{"formula": "Al substituting for Co at the Σ9 (221)[1-10] symmetric tilt grain boundary in fluorite CoSi2", "case": "substituting on the most open Co site, one solute atom per 1.27 nm²", "xc": "r²SCAN", "remark": "not checked against measurements", "ΔE_seg from a substitutional site in bulk CoSi₂ (negative = attractive) [eV]": -0.81}